| crystal | case | functional | remark | initial-state O 1s binding-energy shift (relative to its element's mean in the defect-free film) [eV] | initial-state O 1s binding-energy shift (relative to the same atom without the defect) [eV] |
|---|---|---|---|---|---|
| underdense amorphous InGaZnO₄ of density 5.24 g/cm³ | O atom (bonded to 1 In, 1 Ga and 1 Zn; to 2 In and 1 Ga without the defect; 2.34 Å from the defect) at an O vacancy (charge +2; the missing O was bonded to 2 Ga and 2 Zn; nearest metals Zn at 1.8 Å, Zn at 2.5 Å, Ga at 2.5 Å, Ga at 2.6 Å and Zn at 3.5 Å) | r²SCAN | not checked against measurements; a learned potential made the glass; includes a lasting rearrangement of the glass; without the cell's charged background, about 0.2 eV higher per unit of positive charge; with the core hole its sign may differ | 0.05 | 0.08 |